Simulation summary

tetragonal CaMgSi2P4 (No. 82) by LDA (remark: doubtful: it includes the strain energy of another functional's geometry) -> formation energy -0.52 eV atom⁻¹
orthorhombic CdHg2Te3 (No. 36) by PET-OMAD-S (machine-learned potential) -> formation energy -0.21 eV atom⁻¹
monoclinic SnMoPtSe6 (No. 8) by r2SCAN+rVV10 -> formation energy -0.37 eV atom⁻¹
tetragonal Ti4Ga5Sn (No. 83) by LDA (remark: doubtful: it includes the strain energy of another functional's geometry) -> formation energy -0.47 eV atom⁻¹
tetragonal Mg2CdHgSe4 (No. 121) by BEEF-vdW -> formation energy -0.81 eV atom⁻¹
cubic MgRuNiAl (No. 216) by r2SCAN+rVV10 -> formation energy -0.38 eV atom⁻¹
cubic V12CoPd3 (No. 202) by GGA-PBEsol -> formation energy -0.18 eV atom⁻¹
tetragonal SnPb3 (No. 122) by PET-MAD-S 1.6 (machine-learned potential) -> formation energy 0.09 eV atom⁻¹
monoclinic InGaSe3 (No. 12) by PET-OMat-S+D3(BJ) (machine-learned potential) -> formation energy -0.47 eV atom⁻¹
cubic Li4HfTi3Rh4Pb4 (No. 215) by r²SCAN -> formation energy -0.51 eV atom⁻¹
orthorhombic CoCuCrS4 (No. 16) by r2SCAN+rVV10 (remark: doubtful) -> formation energy -0.54 eV atom⁻¹
monoclinic CaTa3O8 (No. 8) by GGA-PBEsol -> formation energy -2.84 eV atom⁻¹
KAuCl2 (P63/mmc) by r²SCAN -> formation energy -1.24 eV atom⁻¹
trigonal SrCaAg2As2 (No. 164) by MS1 (remark: doubtful: it includes the strain energy of another functional's geometry) -> formation energy -0.83 eV atom⁻¹
triclinic KSn2Se2S2 (No. 1) by PET-MAD-S 1.6 (machine-learned potential) -> formation energy -0.75 eV atom⁻¹
hexagonal MgLaAg (No. 189) by HSE (remark: doubtful: it includes the strain energy of another functional's geometry) -> formation energy -0.29 eV atom⁻¹
tetragonal ZrTiPd (No. 107) by r²SCAN -> formation energy -0.46 eV atom⁻¹
NbCo2B2 (Cmc21) by SevenNet-l3i5 (machine-learned potential) -> formation energy -0.56 eV atom⁻¹
tetragonal Y2IrSi2 (No. 127) by optB88-vdW (remark: doubtful: it includes the strain energy of another functional's geometry) -> formation energy -0.98 eV atom⁻¹
tetragonal CaCu8As4 (No. 87) by r2SCAN+rVV10 (remark: doubtful: it includes the strain energy of another functional's geometry) -> formation energy -0.21 eV atom⁻¹
monoclinic MnFe2PtNi2 (No. 6) by PET-OMat-S (machine-learned potential) -> formation energy -0.10 eV atom⁻¹
SrCa5Sn10 (Amm2) by LAK (remark: doubtful: it includes the strain energy of another functional's geometry) -> formation energy -0.37 eV atom⁻¹
rhombohedral CsRbAuCl (No. 160) by GGA-PBEsol -> formation energy -1.04 eV atom⁻¹
triclinic Cu3Nb2O8 (No. 2) by MACE-MPA-0 (machine-learned potential) (remark: not the ground state) -> formation energy -1.74 eV atom⁻¹